Simulation summary

When the Σ37 (610)[001] symmetric tilt grain boundary in CsCl-type RuAl is calculated with PBEsol + Landauer transport (remark: the same calculation in r2SCAN missed its lab check on pure metals' clean boundaries; its magnetic state is unsure), the specific resistance is 0.579 fΩ m², the mean electron reflection probability is 42.7 % and the Landauer conductance per area is 0.7369 ×10¹⁵ S/m².